Calculated properties

According to one-shot HSE06 on r2SCAN+rVV10 orbitals and geometries, a free-standing Hf0.5Zr0.5O2 slab (parent phase: polar orthorhombic Pca21, orientation: (111), cation layers: 5) (polarization along c, alternating Hf/Zr cation planes, biaxially strained by +3%, bare surfaces) (remark: not checked against measurements; includes the effect of the field from its faces' net charge) has a surface excess energy per unit area, averaged over both sides and referenced to the equally strained crystal of 1.325 J m-2 and an energy relative to the unstrained bulk monoclinic (P21/c) phase of 522.1 meV per cation.

According to hybrid DFT (HSE06), an O–vacancy defect pair (OC–VSi) in 4H-CSi (P6_3mc) (4H polytype, charge 0, spin 1, on the hexagonal site of C and the quasi-cubic site of Si, about Cs symmetry, nucleus: Si with 4 C at 1.84 to 1.90 Å, 1.84 Å from the atom with the most spin, mean of 2 alike) has a N↑ − N↓ in the atom's Voronoi cell of 0.016 electrons, a Ns↑ − Ns↓ in the atom's PAW sphere of -0.003 electrons, a Np↑ − Np↓ in the atom's PAW sphere of -0.004 electrons and an integrated d spin density inside the atomic PAW sphere of 0.011 electrons.

At the rev-vdW-DF2 level, the band of the symmetric Mo-O stretch of O bonded to Mo (one mode per cell) at the reacting site after the step O-H* + MoO2Cl2 → O-MoO2Cl* + HCl on hydroxylated MgO(111), with 13.1 bridging OH per nm² (A_cell = 0.9 nm²) (remark: the product may have lower forms) shows an average interatomic distance in the bonds that stretch of 1.717 angstrom.

At the transition-state theory on ωB97M-V//r2SCAN+rVV10 level, the reaction C6H11* + H2O → C6H12O + H* at a full inhibitor layer of 3-hexyne (bound by hexyne + H* → C6H11*; 3.0 per nm²) on m-ZrO2(-111) hydroxylated with 4.5 bridging OH nm⁻² (A = 1.33 nm², P = 10 Pa) (remark: r2SCAN+rVV10 missed its lab check on layers' densities and losses; a higher saddle may lie on the way; with estimated vibrations) shows a log10 of the surface reaction rate constant relative to the adsorbed state, k in s⁻¹, T = 250 °C of -14.5.

At the PBEsol (partly with r2SCAN force constants) + T-matrix and Boltzmann transport level, P at the As position (PAs) in AsIn (neutral, defect concentration 1 × 10²⁰ cm⁻³) (remark: the same calculation in r2SCAN missed its lab check; the host's gap nearly or wholly closes in this functional) shows a mean phonon-defect scattering rate at 0.5 THz (force-constant perturbation only) of 0.0024 ns⁻¹, a mean phonon-defect scattering rate at 1 THz (force-constant perturbation only) of 0.10 ns⁻¹, a mean phonon-defect scattering rate at 1.5 THz (force-constant perturbation only) of 6.3 ns⁻¹ and a mean phonon-defect scattering rate at 2 THz (force-constant perturbation only) of 7.8 ns⁻¹.

At the r2SCAN with spin–orbit coupling level, Ge2Pd2Sr (I4/mmm) (at the r2SCAN equilibrium geometry) shows a vF (Fermi-surface average) of 6.73 ×10⁵ m/s.

According to rev-vdW-DF2//r2SCAN+rVV10, Br2 adsorbed on Si(100)-(2×1) with one OH and one H per dimer, all OH on the same side of the row (adsorbed as the whole molecule, 0.85 per square nanometre) (remark: not checked against measurements; at best metastable, as a reacted form is lower in r2SCAN+rVV10) has an adsorption energy E_ads (negative = exothermic) of -0.49 eV.

According to DFT (r2SCAN), polar orthorhombic (Pca21) ZrO2 with Nb on 12.5% of the cation sites and N on 6.25% of the anion sites (stress-free, one quasi-random Zr28Nb4O60N4 cell) (remark: not checked against measurements) has a B_VRH of 201 GPa and a VRH shear modulus of 105 GPa.

According to rev-vdW-DF2, the Mo(C6H6)2/Mo(321) adsorption system (remark: this method missed its lab check) has an E_ads (negative if bound) of -4.84 eV and a formation energy, ΔE_form, using solid Mo, CH4 gas and H2 gas as references of 9.38 eV.

At the PBEsol on r2SCAN geometries level, silver on the tungsten sublattice at the γus configuration for (112) slip by 1/2[11-1] in W (Im-3m) (remark: not checked against measurements; the reference site may not be converged) shows a segregation energy at the site closest to the fault plane (negative = bound) of -1.118 eV.

According to r2SCAN-D4//ωB97X-D3(BJ), the Te(SiH3) + Cl⁻ channel of DEA to gaseous Te(SiH3)Cl (remark: not checked against measurements) has a thermochemical onset at 0 K of -1.07 eV.

At the r2SCAN+rVV10 level, orthorhombic Pca2₁ ZrO2 with Ce on 12.5% of cation sites, the dopants ordered in consecutive neighbouring cation planes perpendicular to the polar phase's a axis (Zr28Ce4O64 simulation cell under stress-free conditions, homogeneous 180° switching through the Pbcm structure with oxygen crossing the metal-atom planes) (remark: not checked against measurements) shows an energy barrier to polarisation reversal, ΔEb of 124.2 meV per formula unit, a reaction energy of polarization switching, E_final − E_initial, without dopant rearrangement of 0.0 meV per formula unit and a spontaneous polarisation along c, taken as half the switched charge of 67.9 μC/cm².

According to ωB97M-V/SMD//B3LYP-D4, the aqueous cleavage of the Si-C bond of Si(OH)3-CH2OH (a cluster model of a low-k film, as made or after a plasma) by F⁻ (1 M etchant, 3 more waters treated explicitly, associative channel) (remark: this method missed its lab check) has a reactant complex (RC) electronic energy relative to infinitely separated reactants of -65.6 kJ/mol, a ΔE‡_el (separated reactants → TS1, Si-F bond formation) of -48.2 kJ/mol, a relative electronic energy of the adduct intermediate (separated reactants set to zero) of -58.5 kJ/mol, an electronic energy of the second transition state (Si–C bond breaking with hydrogen transfer) with respect to the isolated reactants of 66.6 kJ/mol and an electronic energy of the post-reaction complex with respect to the separated reactants of -163.2 kJ/mol.

At the harmonic transition-state theory on r2SCAN+rVV10//rev-vdW-DF2 level, splitting of chemisorbed Al(C2H5)2I into adsorbed Al(C2H5)2 and an iodine adatom on Al-terminated Al3Ta(110) (remark: the same calculation in rev-vdW-DF2 missed its lab check on barriers) shows a base-10 logarithm of the forward reaction rate constant in s⁻¹ at 200 °C of 9.2, a base-10 logarithm of the forward reaction rate constant in s⁻¹ at 300 °C of 9.7, a base-10 logarithm of the forward reaction rate constant in s⁻¹ at 400 °C of 10.1, a log10(k_rev/s⁻¹) at 300 °C, per site at unit coverages of 12.2 and a log10 γ at 300 °C, γ = reaction probability per gas-surface collision of 0.0.

According to LAK ΔSCF on r2SCAN geometries, an O atom (bonded to 3 Al at 1.89 to 2.05 Å and 1 Ti at 2.21 Å; 2.3 Å from the defect's centre; 2.1 Å into the amorphous Al2O3 from the electrode's outer plane) at an O vacancy (3.9 Å into the amorphous Al2O3 from the electrode's outer plane) in a stack of metal-insulator-metal stack (amorphous Al2O3, TiN(001) electrodes, O excess of 5.2 atoms/nm²) (remark: atoms' shifts narrowly missed their lab check; one small model of the interface; the stack has a lower, rebuilt form; the shift's zero is unsure by a few tenths of an eV) has an O 1s BE shift (reference: mean peak position in defect-free amorphous Al2O3, 3–5.5 Å from the metal) of -0.13 eV.

According to transition-state theory with Eckart tunneling on PBE0-D3(BJ)//ωB97X-D3(BJ), the gas-phase ligand exchange TiI4 + BCl3 → TiClI3 + BCl2I (remark: not checked against measurements) has a log10 of the high-pressure-limit rate constant (cm³ molecule⁻¹ s⁻¹) at 100 °C of -21.1, a log10 of the high-pressure-limit rate constant (cm³ molecule⁻¹ s⁻¹) at 200 °C of -19.6, a log10 of the high-pressure-limit rate constant (cm³ molecule⁻¹ s⁻¹) at 300 °C of -18.6 and a log10 of the high-pressure-limit rate constant (cm³ molecule⁻¹ s⁻¹) at 400 °C of -17.9.